Calculated properties

Within r²SCAN+rVV10, a free-standing (111) film of 6 cation layers cut from polar orthorhombic (Pca21) HfO2 (polar axis c, 1×2 cell, with 2 × (OH⁻ added on the positive face and H⁺ added on the negative face), doped with 2 La for Hf and 1 O vacancy per 90 Å² cell, dopants in the middle layers) (remark: not checked against measurements) is found to have a solution energy (hexagonal La$_2$O$_3$ consumed, monoclinic HfO$_2$ formed) of 0.797 eV per La.

Within r²SCAN+rVV10, a free-standing (001) film of 6 cation layers cut from monoclinic (P21/c) Hf0.5Zr0.5O2 (Hf and Zr in alternate planes, 2×1 cell, bare, doped with 1 Ce for Hf per 53 Å² cell, dopants in the outermost cation layer at the face with the lower vacuum level before doping) (remark: this method missed its lab check) is found to have a ΔE$_{seg}$(Ce) relative to the middle of the film, < 0 if favorable of -0.984 eV per Ce.

The recoil ejection of HfBr3 from the surface of amorphous HfO$_2$ slab, bare before 7.5 HBr per nm² were added (HfBr$_3$ given 3.584 eV along the outward surface normal as one unit, bound to the surface by 2 Hf-Br and 1 Hf-O bonds, Hf 1.29 Å beneath the top atom, 1.19 nm² cell, T = 0 K, one MD run) was studied in r²SCAN molecular dynamics (remark: may be off, as the trajectory didn't conserve energy well; a learned potential made the glass), where its angle between the HfBr$_3$(OH) velocity and the surface normal at the moment of escape equals 16 deg, its lateral center-of-mass kinetic energy of HfBr$_3$(OH) upon detachment from the surface equals 0.05 eV, its internal kinetic energy E$_{kin}$,int of HfBr$_3$(OH) on clearing the surface equals 0.53 eV, its E$_{kin}$ of the slab at the instant the ejected HfBr$_3$(OH) clears the surface equals 0.70 eV and its Δr$_{max}$ of the slab atoms as the ejected HfBr$_3$(OH) comes clear equals 2.50 Å.

Within HSE, Sc adatom on free-standing monolayer 2H-MoTe$_2$ (remark: the defect holds the carrier little better than the perfect sheet does; the same atoms are lower as another defect; a charge is only barely stable; such values missed their lab check) is found to have an E(0/-1) - E$_{VBM}$ of 1.50 eV, an E$_{CBM}$ - E(0/-1) of 0.07 eV and an absolute (0/-1) transition level (vacuum level = 0) of -3.72 eV.

the isolated-molecule (gas-phase) reaction Sc(N(CH$_3$)$_2$)3 + N$_2$H$_4$ → Sc(N(CH$_3$)$_2$)2(NH$_2$NH) + HN(CH$_3$)$_2$ was studied in ωB97X-D3(BJ), where its ΔS‡(298 K, 1 bar) relative to separated reactants on the singlet surface equals -169.8 J/(mol K) and its change in zero-point energy on going from the free reactants to the singlet transition state equals -6.7 kJ mol⁻¹.

Within HSE06 on r²SCAN geometries, an O atom (bonded to 1 In and 3 Ga at 1.91 to 2.16 Å) in amorphous In-Ga-Zn-O (In:Ga:Zn = 4:1:1) (quenched sample no. 7, free of defects) (remark: such values missed their lab check; a learned potential made the glass) is found to have a ¹⁷O quadrupolar coupling constant C_Q of -3.10 MHz.

Bi$_{\mathrm{As}}$ in cubic indium aluminum arsenide (In$_3$AlAs$_4$) (space group P$\bar{4}$3m) (alloy with ordered site occupancies) was studied in DD-RSH-CAM, where its sole stable charge state equals 0.00 e.

Within r²SCAN, Ag$_{\mathrm{Ga}}$ in GaAs (gallium monoarsenide) (N↑ − N↓ equivalent to 1 μB at q = -1 and 0 μB at q = -2) is found to have a configuration coordinate displacement ΔQ for the -1/-2 transition of 1.81 amu^½ Å and a largest single-atom relaxation between charge states -1 and -2 of 0.06 Å.

an O vacancy near the interface of HfSiO4 on Si(001) (0.8 Å into the amorphous HfSiO4 from interface 1, the upper (001) face of Si against HfSiO4, at a site bonded to 2 Si, Fermi level at the VBM of Si, against O2 molecules) was studied in r²SCAN (remark: one site in one model; a nearby site is lower; a lower state of another sort isn't counted; not checked against measurements), where its formation energy (q = +1) equals 6.19 eV and its formation energy (q = 0) equals 5.27 eV.

Within HSE, an N vacancy near the heterointerface of Al$_{0.5}$Ga$_{0.5}$N grown pseudomorphically on GaN(0001) (depth 6.1 Å in GaN, interface 2 = N-polar (000$\bar{1}$) GaN meeting Al$_{0.5}$Ga$_{0.5}$N, 4 Ga nearest neighbours) (remark: one site in one model; this method missed its lab check) is found to have an isotropic Ga-69 hyperfine coupling constant of the atom with the largest spin density, charge state 0 of 799.1 MHz.

Within r²SCAN, a free-standing 1.09 nm diameter [100] nanowire of Pt2Si (space group I4/mmm) (24 atoms per repeat, as Pt16Si8, 300 K, current along the wire) (remark: not checked against measurements) is found to have a ballistic conductance G with a rigid -0.2 eV shift of the Fermi level of 7.70 G₀, a ballistic conductance G with a rigid -0.1 eV shift of the Fermi level of 7.16 G₀, a ballistic conductance G with a rigid +0.1 eV shift of the Fermi level of 6.08 G₀ and a ballistic conductance G with a rigid +0.2 eV shift of the Fermi level of 5.02 G₀.

the gas-phase reaction Ir(acac)(CO)$_2$ + TiCl$_4$ → IrCl(CO)$_2$ + Ti(acac)Cl$_3$ (acac: acetylacetonate) was studied in ωB97X-D3(BJ), where its newly formed Ir–Cl bond distance in product 1 equals 2.23 Å, its Mayer bond order (MBO) of the newly formed Ir–Cl bond in the first product equals 0.98, its Hirshfeld partial charge on the Ir atom of the first product equals 0.11 e, its r_Ti–O (new bond in product 2) equals 1.90 Å, its Mayer bond order of the second product's new titanium–oxygen bond equals 1.19 and its q(Ti) (Hirshfeld, second product) equals 0.46 e.

C$_{\mathrm{Al}}$–F$_{\mathrm{O}}$ in α-aluminum(III) oxide (space group R$\bar{3}$c) (charge +3, spin 1/2, about C1 symmetry, nucleus: O with 4 Al at 1.87 to 2.06 Å, 2.43 Å from the atom with the most spin) was studied in DD-PBE0 on HSE06 geometries, where its a$_{iso}$(¹⁷O) equals -25.0 MHz, its anisotropic ¹⁷O hyperfine coupling constant b (A∥ = a + 2b) equals -24.8 MHz and its site spin magnetisation (Voronoi-cell integration) equals 0.140 electrons.

N$_{\mathrm{P}}$–V$_{\mathrm{Ga}}$ in GaP (gallium monophosphide) (most stable configuration of each charge state) was studied in r²SCAN (remark: not checked against measurements), where its minimum eigenvalue of the elastic dipole tensor P(q = -1), electron chemical potential at the VBM (positive for a defect that expands the host) equals -17.1 eV, its intermediate principal value of the elastic dipole tensor (positive = expansive) for charge state -1, Fermi level at the VBM equals -17.1 eV and its highest elastic dipole principal value for the defect with charge -1, Fermi level at the top of the valence band (expansion positive) equals -3.0 eV.

An O atom (in C2H5OZn; bonded to C and Zn, and to Zn of the surface) of the adsorbed product of the step O-ZnEt* + H2O2 → O-Zn(OEt)* + H2O (earlier: ZnEt2 binds at O-H and loses Et as C2H6) on hydroxylated (0001) surface of wurtzite ZnO with 5.6 bridging OH groups per nm² (surface coverage 0.92 nm⁻²) was studied in PBEsol ΔSCF on r²SCAN+rVV10 geometries (remark: not checked against measurements; the slab has an unscreened polarization field; the product may have lower forms), where its ΔE$_B$(O 1s) relative to gas-phase H$_2$O$_2$ (O bonded to H and O) equals -6.67 eV.

Within ωB97M-V//ωB97X-D3(BJ), the gas-phase dissociative ionization e⁻ + Ti(NHtBu)(OMe)3 → Ti(NHtBu)(OMe)2 + OCH3⁺ (rearranged) + 2 e⁻ (remark: not checked against measurements) is found to have a reaction threshold energy from thermochemistry at 0 K of 11.08 eV.

Within DD-r²SCAN, O$_{\mathrm{i}}$ in AlN (aluminium nitride) (net magnetization 1 μB (q = -1), 0 μB (q = -2), metastable geometry for q = -1) (remark: one charge is never the lowest (negative U); other motions may carry the capture; such barriers missed their lab check, and real ones can be far lower) is found to have an E$_b$ (Marcus), hole capture, q = -2 of 0.40 eV.

Mn$_{\mathrm{Ga}}$–Li$_{\mathrm{i}}$ in GaN (gallium mononitride) (charge +1, spin 2, about C1 symmetry, nucleus: N with 1 Li at 1.93 Å, 3 Ga at 1.95 to 1.99 Å and 1 Mn at 2.13 Å, 2.13 Å from the atom with the most spin) was studied in HSE, where its ¹⁴N A-tensor eigenvalue of smallest magnitude equals 4.27 MHz, its ¹⁴N A-tensor eigenvalue of intermediate magnitude equals 4.82 MHz, its ¹⁴N HFC tensor principal value of greatest magnitude equals 6.49 MHz and its core-polarization contribution to the ¹⁴N isotropic hyperfine coupling constant equals -0.44 MHz.

the reaction IrCl(CO)3* → Ir(CO)3* + Cl* on Ir(111) precovered with 15.5 Zn per nm² (1.03 nm² cell) was studied in r²SCAN+rVV10//rev-vdW-DF2 (remark: the same calculation in rev-vdW-DF2 missed its lab check on clean surfaces' barriers; it may split as it lands; DFT didn't follow the whole path), where its forward activation barrier from the adsorbed reactant equals 0.19 eV.

a (110)-oriented SrTiO$_3$/SrSnO$_3$ perovskite superlattice (1/1 stacking of cation planes, fully relaxed cell, P21 symmetry, pseudocubic setting a ≤ b) was studied in PBEsol on r²SCAN+rVV10 geometries (remark: not checked against measurements), where its average strontium Born charge along a equals 2.54 e, its mean strontium dynamical effective charge along the b axis equals 2.57 e, its mean cc component of the Born effective charge tensor of Sr equals 2.53 e, its average tin Born charge along a equals 4.97 e, its mean tin dynamical effective charge along the b axis equals 4.96 e and its mean cc component of the Born effective charge tensor of Sn equals 4.30 e.

Within ωB97X-D3(BJ), the gas-phase oxidative addition Ru(PhEt) + HBr → RuH(PhEt)Br (PhEt: ethylbenzene) is found to have a bromine–hydrogen distance across the broken bond in the product of 2.82 Å, a Mayer bond order (MBO) of the cleaved Br–H bond in the product of 0.02, a d(Ru–Br) of the new bond in the product of 2.41 Å, a Mayer bond order of the new Ru-Br bond in the product of 0.89, a d(Ru–H) of the new bond in the product of 1.60 Å and a Mayer bond order of the new Ru-H bond in the product of 0.92.

Within harmonic transition-state theory on r²SCAN+rVV10//rev-vdW-DF2, the reaction chd* → cyclo[CH2CHCHCHCHCH]* + H* on Ru(0001) precovered with 1.3 cod per nm² (1.59 nm² cell, chd: 1,3-cyclohexadiene, cod: 1,5-cyclooctadiene) (remark: the same calculation in rev-vdW-DF2 missed its lab check on clean surfaces' barriers; an adsorbed state may be short-lived; may be too fast, as any rise to the separated fragments isn't counted) is found to have a log₁₀ of the forward rate constant k$_f$ (s⁻¹) at 200 °C of 13.0, a log₁₀ of the forward rate constant k$_f$ (s⁻¹) at 300 °C of 13.1 and a log₁₀ of the forward rate constant k$_f$ (s⁻¹) at 400 °C of 13.1.

Sn-O bond breaking by HF$_2$⁻(aq) in SnO$_2$ modeled as a Sn(OH)$_3$-OSn(OH)$_3$ cluster (6 added explicit waters, c(etchant) = 1 mol/L, via initial addition of the new group to the metal) was studied in r²SCAN-D4/SMD//B3LYP-D4 (remark: this method missed its lab check; includes the metal's uptake of water; the metal may hold too few waters; forms with a further bridge, which can be much lower, were left out), where its third-intermediate free energy relative to infinitely separated reactants (non-water ligand added to the metal, bond still intact, T = 25 °C) equals -123.5 kJ mol⁻¹ and its free energy of the product complex with respect to the isolated reactants at 25 °C equals -158.1 kJ mol⁻¹.

Within HSE06 on r²SCAN geometries, magnesium-doped GaAlAs$_2$ (P-4m2) with [Mg_Al] = 1.4×10²¹ cm⁻³ (12.5% of that sublattice) (ordered alloy, periodically repeated neutral dopants, lattice constants fixed at the undoped r2SCAN values, no SOC) (remark: not checked against measurements) is found to have an rms hole–impurity matrix element times supercell volume at momentum transfer 0.78 Å⁻¹, 0.23 eV from the band edge of 68 eV Å³.

Within PBE0-D3(BJ) on r²SCAN+rVV10 geometries, the reaction Si-O + HCl → Si-Cl + H-O of one molecule with one Si-O bond in amorphous HfSiO4 (at one 1.65 Å bond picked as typical, with the attacked Si bonded to 4 O, and the leaving O to 1 Si and 2 Hf at angles of 125° and 137° to the bond) (remark: not checked against measurements; a learned potential made the glass; the search is unsure in glasses with a metal) is found to have a ΔE(free molecule + empty glass → pre-reaction complex) of 0.96 eV.

An S atom (in COS; bonded to C) of reacted COS (inserted into a surface Si-Si bond) on Si(100)-(2×1), with one OH and one H on each dimer, and every OH on the same side of the row (coverage 0.85 per nm²) was studied in HSE06 ΔSCF on r²SCAN+rVV10 geometries (remark: its lab check passed, but had no case like this; the surface is metastable, as it has a lower form; other products may be lower; less sure, as electrons probably drifted into a level that the hole pulls down), where its S 2p3/2 core ionization energy (relative to the vacuum level of the surface with no adsorbate, calibrated using one experimental peak) equals 166.24 eV.

a shorted metal-ferroelectric-metal structure of Pca2_1 Hf$_{0.5}$Zr$_{0.5}$O$_2$(001) with Mo(110) as top and bottom electrodes (8 cation planes thick, ordered alloy, bcc Mo strained to fit the film, abrupt single-domain model, polarization counted from cubic fluorite, with Ti in place of all the outermost cations at its top interface) was studied in TASK on r²SCAN+rVV10 geometries (remark: not checked against measurements; such voltages were far off in lab checks, mostly with the wrong sign), where its V$_{bi}$ at D = 0 (top electron barrier minus bottom) equals 0.09 V.

Within HSE06 ΔSCF on r²SCAN+rVV10 geometries, a Cl atom (bonded to Si; accepting an H bond from O) of intact adsorbed SiCl4 on hydroxylated monoclinic ZrO$_2$($\bar{1}$11) surface (4.5 bridging OH/nm²) (surface coverage 0.75 nm⁻²) (remark: its lab check passed, but had no case like this; partly dissociated, with a bond stretched by over 18%; a bond of the surface opens) is found to have a Cl 2p3/2 core ionization energy (relative to the vacuum level of the surface with no adsorbate, calibrated using one experimental peak) of 203.30 eV.

Within r²SCAN, a Ga atom (bonded to 5 O; 2.77 Å from the defect) (the lower in coupling of 2 such) at interstitial H (charge +1; as a hydroxyl; nearest metals Ga at 2.3 Å, In at 2.6 Å, Ga at 2.8 Å, Ga at 2.8 Å and Ga at 2.9 Å) in amorphous In-Ga-Zn-O (In:Ga:Zn = 1:2:1) (remark: such values missed their lab check; a learned potential made the glass) is found to have a ⁷¹Ga C_Q of -21.4 MHz and an EFG asymmetry parameter η of 0.55.

Interstitial Cr in gamma-InSe (space group R3m) was studied in DD-RSH-CAM (remark: a lower state may be missing; this method missed its lab check on levels), where its ZPL (e⁻ capture at q = +2) equals 0.74 eV, its relaxation energy for electron capture in charge state +2 equals 0.18 eV, its mean phonon energy ħω for electron capture at q = +2 equals 19 meV, its S (Huang–Rhys, lower bound) for e⁻ capture at q = +2 equals 9.7, its classical electron capture barrier ΔE$_b$ (initial charge +2) equals 0.41 eV and its vertical emission energy for radiative electron capture by the +2 state equals 0.55 eV.

An In atom (bonded to 5 O; to 6 O without the defect; 3.56 Å from the defect) at an O vacancy holding two H (charge 0; as two H on metals; the missing O was bonded to 1 In, 2 Ga and 1 Zn; nearest metals Ga at 1.7 Å, Zn at 1.8 Å, In at 2.2 Å, Ga at 3.1 Å and In at 3.7 Å) in amorphous In-Ga-Zn-O (In:Ga:Zn = 2:1:1) was studied in HSE06 on r²SCAN geometries (remark: such values missed their lab check, which had only other elements; a learned potential made the glass; the sign means little, as η is near 1), where its indium-115 quadrupolar coupling C_Q equals -183 MHz.

Within r²SCAN, heavily tantalum-doped β-Ga$_2$O$_3$ (C2/m) with dopants occupying 4.17% of the gallium sites (1.6×10²¹ atoms/cm³) (neutral dopants periodically arranged on C$_s$ sites with 6-fold oxygen coordination, undoped lattice constants from r2SCAN, SOC omitted) (remark: not checked against measurements) is found to have a zone-folding-corrected Fermi velocity ratio v$_F$(doped)/v$_F$(undoped band) of 0.96, a Bloch character of the unfolded band at the Fermi energy of 95 %, a fraction of the band's weight on tantalum at the Fermi surface of 2.2 % and a percentage contribution of the replaced atom to the undoped band at the Fermi level of 2.0 %.